Compound, Case, Theory, Remark, Result
amorphous oxide with a metal composition of In:Ga:Zn = 3:1:1, "In atom (bonded to 4 O; to 5 O without the defect; 2.50 Å from the defect) at an O vacancy holding one H (charge +1; as H on metal; the missing O was bonded to 2 In and 2 Zn; nearest metals Zn at 1.9 Å, Zn at 1.9 Å, In at 2.1 Å, In at 2.5 Å and Zn at 3.7 Å)", r2SCAN, "such values missed their lab check, which had only other elements; a learned potential made the glass", ¹¹⁵In NQCC (C_Q) 282 MHz; asymmetry parameter of the nuclear quadrupole interaction 0.20
amorphous oxide of In and Ga in the atomic ratio 2:1, "In atom (bonded to 6 O; to 5 O without the defect; 3.63 Å from the defect) at an O vacancy (charge +2; the missing O was bonded to 4 In; nearest metals In at 2.2 Å, In at 2.3 Å, In at 2.3 Å, In at 2.5 Å and In at 3.6 Å)", r2SCAN, "such values missed their lab check, which had only other elements; a learned potential made the glass", ¹¹⁵In NQCC (C_Q) 211 MHz; asymmetry parameter of the nuclear quadrupole interaction 0.42
amorphous oxide with a metal composition of In:Ga:Zn = 2:3:1, "In atom (bonded to 5 O; 3.90 Å from the defect) at an O vacancy with one H 2.5 Å away (charge -1; as H on metal; the missing O was bonded to 2 Ga and 1 Zn; the metals nearest to the vacant site are Ga at 1.4 Å, Zn at 1.6 Å, Ga at 2.9 Å, Ga at 3.4 Å and Zn at 3.4 Å)", HSE06 on r2SCAN geometries, "such values missed their lab check, which had only other elements; a learned potential made the glass; metals trap two of the electrons, and in HSE06 such forms are almost never as stable as charge +1", ¹¹⁵In NQCC (C_Q) 130 MHz
amorphous oxide with a metal composition of In:Ga:Zn = 1:4:1, "In atom (bonded to 6 O; 3.24 Å from the defect) at interstitial H (charge -1; as H on metal; nearest metals Ga at 1.5 Å, Ga at 2.6 Å, Ga at 2.6 Å, In at 2.9 Å and Zn at 3.2 Å)", HSE06 on r2SCAN geometries, "such values missed their lab check, which had only other elements; a learned potential made the glass; usually not the lowest form at this charge; includes a lasting rearrangement of the glass", ¹¹⁵In NQCC (C_Q) 188 MHz
amorphous oxide with a metal composition of In:Ga:Zn = 2:1:1, "In atom (bonded to 5 O and 1 H; to 6 O without the defect; 1.94 Å from the defect) at an O vacancy holding one H (charge +1; as H on metal; the missing O was bonded to 3 In; nearest metals In at 1.9 Å, In at 2.1 Å, In at 2.3 Å, In at 3.1 Å and Ga at 3.3 Å)", r2SCAN, "such values missed their lab check, which had only other elements; a learned potential made the glass", ¹¹⁵In NQCC (C_Q) -68 MHz; asymmetry parameter of the nuclear quadrupole interaction 0.52
amorphous In-Zn oxide (In:Zn = 1:1), "In atom (bonded to 5 O and 1 H; to 6 O without the defect; 2.01 Å from the defect) at an O vacancy holding two H (charge +2; as one H on metal and a hydroxyl; the missing O was bonded to 2 In and 2 Zn; nearest metals Zn at 1.9 Å, In at 2.1 Å, Zn at 2.6 Å, In at 3.0 Å and In at 3.6 Å)", LAK on r2SCAN geometries, "such values missed their lab check, which had only other elements; a learned potential made the glass", ¹¹⁵In NQCC (C_Q) -148 MHz
amorphous oxide of In and Ga in the atomic ratio 1:1, "In atom (bonded to 6 O; 3.79 Å from the defect) at an O vacancy with one H 3.2 Å away (charge -1; as H on metal; the missing O was bonded to 1 In and 2 Ga; the metals nearest to the vacant site are In at 1.7 Å, Ga at 1.7 Å, Ga at 2.2 Å, Ga at 2.6 Å and Ga at 3.5 Å)", r2SCAN, "such values missed their lab check, which had only other elements; a learned potential made the glass; metals trap two of the electrons, and in HSE06 such forms are almost never as stable as charge +1; includes a lasting rearrangement of the glass", ¹¹⁵In NQCC (C_Q) 97 MHz; asymmetry parameter of the nuclear quadrupole interaction 0.77
amorphous oxide with a metal composition of In:Ga:Zn = 1:1:2, "In atom (bonded to 6 O at 2.12 to 2.39 Å), quenched structure 8, no defects", LAK on r2SCAN geometries, "such values missed their lab check, which had only other elements; a learned potential made the glass", ¹¹⁵In NQCC (C_Q) 174 MHz
amorphous oxide with a metal composition of In:Ga:Zn = 4:1:1, "In atom (bonded to 6 O; to 5 O without the defect; 2.56 Å from the defect) at interstitial H (charge +1; as a hydroxyl; nearest metals Zn at 2.4 Å, Zn at 2.5 Å, In at 2.6 Å, Ga at 2.6 Å and Ga at 2.8 Å)", r2SCAN, "such values missed their lab check, which had only other elements; a learned potential made the glass", ¹¹⁵In NQCC (C_Q) -300 MHz; asymmetry parameter of the nuclear quadrupole interaction 0.80
amorphous oxide of In and Ga in the atomic ratio 1:5, "In atom (bonded to 6 O at 2.12 to 2.40 Å), quenched structure 7, no defects", LAK on r2SCAN geometries, "such values missed their lab check, which had only other elements; a learned potential made the glass", ¹¹⁵In NQCC (C_Q) 125 MHz
amorphous oxide with a metal composition of In:Ga:Zn = 2:1:2, "In atom (bonded to 6 O at 2.05 to 2.43 Å), quenched structure 6, no defects", r2SCAN with semicore states, "such values missed their lab check, which had only other elements; a learned potential made the glass", ¹¹⁵In NQCC (C_Q) -317 MHz
amorphous oxide of In and Ga in the atomic ratio 1:2, "In atom (bonded to 5 O; 2.61 Å from the defect) at an O vacancy holding two H (charge 0; as two H on metals; the missing O was bonded to 2 Ga; nearest metals Ga at 1.7 Å, Ga at 1.9 Å, Ga at 2.6 Å, In at 3.4 Å and In at 3.5 Å)", LAK on r2SCAN geometries, "such values missed their lab check, which had only other elements; a learned potential made the glass; includes a lasting rearrangement of the glass", ¹¹⁵In NQCC (C_Q) 194 MHz
amorphous oxide of In and Zn in the atomic ratio 5:1, "In atom (bonded to 6 O at 2.12 to 2.31 Å), quenched structure 4, no defects", r2SCAN with semicore states, "such values missed their lab check, which had only other elements; a learned potential made the glass", ¹¹⁵In NQCC (C_Q) 111 MHz
amorphous In-Ga oxide (In:Ga = 3:1), "In atom (bonded to 6 O at 2.11 to 2.29 Å) (the higher in coupling of 2 such), defect-free, quenched sample 5", r2SCAN with semicore states, "such values missed their lab check, which had only other elements; a learned potential made the glass; the sign means little, as η is near 1", ¹¹⁵In NQCC (C_Q) 171 MHz
amorphous oxide with a metal composition of In:Ga:Zn = 10:1:1, "In atom (neighbours O at 2.11, 2.14, 2.15, 2.25 and 2.31 Å; H at 1.87 Å; nearest metal In at 2.95 Å; 1.87 Å from the defect) at interstitial H (charge -1; as H on metal; nearest metals In at 1.9 Å, In at 2.2 Å, Ga at 2.9 Å, Zn at 2.9 Å and In at 3.1 Å)", HSE06 on r2SCAN geometries, "such values missed their lab check, which had only other elements; a learned potential made the glass; usually not the lowest form at this charge; the sign means little, as η is near 1", ¹¹⁵In NQCC (C_Q) 233 MHz; asymmetry parameter of the nuclear quadrupole interaction 0.99
amorphous InGaZnO4 (cooled at 3 K/ps), "In atom (bonded to 5 O; 2.86 Å from the defect) at an O vacancy holding one H (charge -1; as H on metal; the missing O was bonded to 2 In and 2 Zn; nearest metals In at 1.7 Å, Zn at 1.9 Å, In at 2.1 Å, Zn at 2.4 Å and Ga at 3.4 Å)", LAK on r2SCAN geometries, "such values missed their lab check, which had only other elements; a learned potential made the glass; it may ionize in a larger cell; metals trap two of the electrons, and in HSE06 such forms are almost never as stable as charge +1", ¹¹⁵In NQCC (C_Q) -297 MHz
In2O3 in the amorphous state, "In atom (bonded to 4 O and 1 H; to 5 O without the defect; 2.39 Å from the defect) at an O vacancy holding two H (charge +2; as one H on metal and a hydroxyl; the missing O was bonded to 4 In; nearest metals In at 2.0 Å, In at 2.3 Å, In at 2.4 Å, In at 2.9 Å and In at 4.0 Å)", LAK on r2SCAN geometries, "such values missed their lab check, which had only other elements; a learned potential made the glass", ¹¹⁵In NQCC (C_Q) -178 MHz
amorphous oxide of In and Zn in the atomic ratio 1:3, "In atom (bonded to 6 O; 3.97 Å from the defect) at an O vacancy holding two H (charge +2; as one H on metal and a hydroxyl; the missing O was bonded to 3 In and 1 Zn; nearest metals Zn at 1.7 Å, In at 2.0 Å, In at 2.6 Å, In at 3.0 Å and In at 3.6 Å)", LAK on r2SCAN geometries, "such values missed their lab check, which had only other elements; a learned potential made the glass", ¹¹⁵In NQCC (C_Q) 208 MHz
amorphous oxide of In and Zn in the atomic ratio 1:5, "In atom (bonded to 5 O at 2.06 to 2.43 Å), quenched structure 4, no defects", r2SCAN with semicore states, "such values missed their lab check, which had only other elements; a learned potential made the glass; the sign means little, as η is near 1", ¹¹⁵In NQCC (C_Q) -255 MHz
amorphous In-Ga-Zn oxide (In:Ga:Zn = 3:1:2), "In atom (bonded to 6 O; 2.98 Å from the defect) at interstitial H (charge -1; as a hydroxyl; nearest metals Ga at 2.3 Å, In at 2.6 Å, In at 2.8 Å, In at 2.8 Å and Ga at 3.0 Å)", HSE06 on r2SCAN geometries, "such values missed their lab check, which had only other elements; a learned potential made the glass; it may ionize in a larger cell; metals trap two of the electrons, and in HSE06 such forms are almost never as stable as charge +1", ¹¹⁵In NQCC (C_Q) 197 MHz
amorphous oxide of In and Zn in the atomic ratio 1:2, "In atom (bonded to 6 O; 3.37 Å from the defect) at interstitial H (charge -1; as H on metal; nearest metals Zn at 1.8 Å, In at 2.0 Å, Zn at 2.8 Å, Zn at 3.0 Å and In at 3.0 Å)", r2SCAN, "such values missed their lab check, which had only other elements; a learned potential made the glass; usually not the lowest form at this charge", ¹¹⁵In NQCC (C_Q) 196 MHz; asymmetry parameter of the nuclear quadrupole interaction 0.24
amorphous oxide of In and Zn in the atomic ratio 2:1, "In atom (with a share of the trapped electrons; neighbours O at 2.14, 2.21, 2.22 and 2.32 Å; nearest metal In at 2.97 Å; 3.24 Å from the defect) at interstitial H (charge -1; as a hydroxyl; nearest metals Zn at 2.5 Å, Zn at 2.6 Å, In at 2.7 Å, In at 2.8 Å and In at 2.9 Å)", HSE06 on r2SCAN geometries, "such values missed their lab check, which had only other elements; a learned potential made the glass; metals trap two of the electrons, and in HSE06 such forms are almost never as stable as charge +1; includes a lasting rearrangement of the glass", ¹¹⁵In NQCC (C_Q) -213 MHz; asymmetry parameter of the nuclear quadrupole interaction 0.67
amorphous oxide with a metal composition of In:Ga:Zn = 5:1:3, "In atom (with a share of the trapped electrons; neighbours O at 2.12, 2.14, 2.31 and 2.56 Å; nearest metal In at 2.83 Å; 1.66 Å from the defect) at an O vacancy holding one H (charge -1; as H on metal; the missing O was bonded to 2 In and 2 Zn; nearest metals In at 1.7 Å, In at 2.0 Å, Zn at 2.3 Å, Zn at 2.9 Å and Ga at 3.6 Å)", r2SCAN, "such values missed their lab check, which had only other elements; a learned potential made the glass; it may ionize in a larger cell; metals trap two of the electrons, and in HSE06 such forms are almost never as stable as charge +1; the sign means little, as η is near 1", ¹¹⁵In NQCC (C_Q) 299 MHz; asymmetry parameter of the nuclear quadrupole interaction 0.83
amorphous oxide with a metal composition of In:Ga:Zn = 3:2:1, "In atom (bonded to 5 O at 2.06 to 2.21 Å), quenched structure 6, no defects", r2SCAN with semicore states, "such values missed their lab check, which had only other elements; a learned potential made the glass", ¹¹⁵In NQCC (C_Q) -245 MHz